Computed values

tetragonal BiAsOS2 [No. 129], same cell size and shape as BiSbOS2 by LDA (VWN) -> calculated Eg^dir 0.688 eV
InAl3PAs3 [P3m1] by rSCAN -> calculated energy gap 1.42 eV